bixbyite yttrium oxide, nitrogen atom occupying an oxygen lattice site adjacent to the yttrium vacancy, charge -3, spin 1/2, on the Y site with 6 O at a mean 2.28 Å, about C1 symmetry, nucleus: O with 4 Y at 2.23 to 2.43 Å, 2.87 Å from the atom with the most spin
functional: hybrid DFT (HSE06)
p-orbital spin population in the atom's PAW sphere: 0.013 electrons

Si dangling bond backed by two O and one Si near the SiO2/Si(110) interface, 1.4 Å into the amorphous SiO2 from interface 1, total charge 0, reaction: Si-Cl + H2O → Si-OH + HCl
functional: r2SCAN+rVV10
remark: one path at one site in one model; a higher saddle may be missing; not checked against measurements
saddle-point energy measured from the neutral passivated site and a gas-phase H2O molecule at infinite separation: 0.61 eV